| crystal | space group | system | functional | remark | isotropic ²⁹Si hyperfine coupling a [MHz] | axial ²⁹Si hyperfine coupling b (A∥ = a + 2b) [MHz] |
|---|---|---|---|---|---|---|
| diamond cubic Si | - | interstitial Si complexed with a substitutional Sb atom (Si_i–Sb_Si), charge 0, spin 1/2, about Cs symmetry, nucleus: Si with 4 Si at 2.29 to 2.44 Å, part of the defect, 3.05 Å from the atom with the most spin | PBEsol on HSE06 geometries | the isotropic part lacks core polarization | -6.42 | -6.72 |
| 4H-SiC | - | Fe interstitial defect (Fe_i), 4H polytype, charge 0, spin 1, about C3v symmetry, nucleus: Si with 4 C at 1.87 to 1.94 Å and 1 Fe at 2.33 Å, 2.33 Å from the atom with the most spin, mean of 3 alike | PBEsol on HSE06 geometries | the isotropic part lacks core polarization | 0.59 | -1.53 |
| beta-Si3N4 | P63/m, No. 176 | Si-site Fe (FeSi), charge -1, spin 5/2, about Cs symmetry, nucleus: Si with 4 N at 1.68 to 1.75 Å, 3.01 Å from the atom with the most spin, mean of 3 alike | DD-PBE0 on HSE06 geometries | the isotropic part lacks core polarization | -2.36 | -0.53 |
| alpha-quartz SiO2 | P3221, No. 154 | Si-site Ir (IrSi), charge -3, spin 1, about C1 symmetry, nucleus: Si with 3 O at 1.66 to 1.68 Å and 1 Ir at 2.23 Å, 2.23 Å from the atom with the most spin | HSE06 | the ground state is unsure; the isotropic part lacks core polarization | 24.0 | -1.12 |